Simulation summary

crystal; symmetry; case; method; remark; result
monoclinic Ni6Sn7Bi; #6; Pb_Sn defect (site 5 of 7), site fraction 1/14; LDA; -; DOS within ~0.4 eV of E_F 0.478 states/eV per atom
tetragonal MgYScPd3; #139; -; vdW-DF2; -; DOS within ~0.4 eV of E_F 0.568 states/eV per atom
Pd5Ag7Sn3Sb; Pm; -; r2SCAN; -; DOS within ~0.4 eV of E_F 0.365 states/eV per atom
beta-Yb2Si2O7; -; N_O defect (site 1 of 3), 4.76% N substitution; PBEsol; -; DOS within ~0.4 eV of E_F 2.855 states/eV per atom
trigonal Hf2ZrC2N; #156; Nb_Hf defect (next to 3 C and 3 N), site fraction 1/8; BEEF-vdW; -; DOS within ~0.4 eV of E_F 0.215 states/eV per atom
Ru5PdGa5Pb; C2; close pair; r2SCAN; -; "DOS within ~0.4 eV of E_F 0.442 states/eV per atom; pairwise interaction energy ΔE_int (positive = repulsive) -0.054 eV"
Hf6CoP2; P31m; -; GAM; -; DOS within ~0.4 eV of E_F 0.654 states/eV per atom
tetragonal TaRh; #129; Hf_Ta defect, site fraction 1/16; BEEF-vdW; -; DOS within ~0.4 eV of E_F 0.863 states/eV per atom
orthorhombic HfZrBi; #62; -; HISS+SOC; -; DOS within ~0.4 eV of E_F 0.537 states/eV per atom
CaMg6Y; P4/mmm; Zn substituting for Mg (site 1 of 2), 1 in 24; MS0; -; DOS within ~0.4 eV of E_F 0.657 states/eV per atom
La4RuSn; C2/c; -; HISS; doubtful: the cell's symmetry or starting geometry may have kept it from a lower structure; DOS within ~0.4 eV of E_F 0.740 states/eV per atom
trigonal ScAu2AgGa2; #164; Hf_Sc defect, site fraction 1/6; HSE06; -; DOS within ~0.4 eV of E_F 0.374 states/eV per atom
tetragonal Ti5Pt3; #115; neutral V_Ti defect (6-fold site), cell size N_atoms = 32; HSE06; -; DOS within ~0.4 eV of E_F 0.594 states/eV per atom
L12 TiAl3; #221; -; PBEsol+SOC; -; DOS within ~0.4 eV of E_F 0.558 states/eV per atom
CoO2; -; Pd_Co defect in a sheet, site fraction 1/12; BEEF-vdW; -; "DOS within ~0.4 eV of E_F 0.733 states/eV per atom; spin polarization ratio near the Fermi energy -66.20 %; total spin moment m_s of the cell 11 μ_B; maximum site-projected spin moment 0.751 μ_B"
tetragonal Ni5SnGe; #123; As_Ge defect, site fraction 1/4; r²SCAN+SOC; doubtful: the average over energy may be far from the value at the Fermi level itself, and can even change the other way; DOS within ~0.4 eV of E_F 0.396 states/eV per atom
trigonal ordered Ge1.75Si0.25C; #156; -; GFN1-xTB (tight binding); -; DOS within ~0.4 eV of E_F 0.173 states/eV per atom
orthorhombic MgRh2Si; #63; neutral V_Rh defect, cell size N_atoms = 24; PBEsol; -; DOS within ~0.4 eV of E_F 0.505 states/eV per atom
tetragonal Li3ZnSc8Ni4; #139; -; r2SCAN; -; "DOS within ~0.4 eV of E_F 0.736 states/eV per atom; ΔH_mix relative to LiSc2Ni (P4/mmm) and ZnSc2Ni (P4/mmm) 4.212 meV/atom"
Sc4Rh8Zn2InGe; C2/m; -; LDA; -; DOS within ~0.4 eV of E_F 0.273 states/eV per atom
IrCu2Al4; Cmmm; -; r²SCAN+SOC; -; DOS within ~0.4 eV of E_F 0.210 states/eV per atom
trigonal Zr5Si3; #162; Ge_Si defect, site fraction 1/18; PBEsol; -; DOS within ~0.4 eV of E_F 0.516 states/eV per atom
cubic ScTaCr4; #216; neutral V_Cr defect, cell size N_atoms = 24; r2SCAN; -; DOS within ~0.4 eV of E_F 0.880 states/eV per atom
tetragonal Ba2IrAgN; #123; -; r2SCAN; -; DOS within ~0.4 eV of E_F 0.375 states/eV per atom
hexagonal Mg6YAg4; #187; neutral V_Ag defect (9-fold site), cell size N_atoms = 33; PBEsol; -; DOS within ~0.4 eV of E_F 0.436 states/eV per atom
cubic ScPtPdIn; #216; Ge_In defect, site fraction 1/8; HSE06; -; DOS within ~0.4 eV of E_F 0.374 states/eV per atom
monoclinic La6Bi3SbTe2; #12; neutral V_La defect (next to 3 Bi and 3 Te), cell size N_atoms = 36; PBEsol; doubtful: it relaxed to a cell whose proportions differ from the given one's by over 8%; DOS within ~0.4 eV of E_F 0.290 states/eV per atom
TiNb14Al; P4/mmm; neutral Ti-on-Nb antisite (site 2 of 5), 32-atom cell; PBEsol; -; DOS within ~0.4 eV of E_F 1.213 states/eV per atom
trigonal Pd4Ag5Sn3; #156; Cd_Ag defect (site 2 of 5), site fraction 1/20; r²SCAN-L; -; DOS within ~0.4 eV of E_F 0.376 states/eV per atom
tetragonal BaCaMn2O5; #123; neutral V_Mn defect, cell size N_atoms = 36; HSE06; not the ground state; "DOS within ~0.4 eV of E_F 0.056 states/eV per atom; spin polarization ratio near the Fermi energy 100 %; total spin moment m_s of the cell 25 μ_B; maximum site-projected spin moment 3.582 μ_B"
CaYNi2As2; P-3m1; -; r2SCAN; -; DOS within ~0.4 eV of E_F 0.516 states/eV per atom
A15 V3Ir; -; Zr_V defect, site fraction 1/24; PBEsol; -; DOS within ~0.4 eV of E_F 0.822 states/eV per atom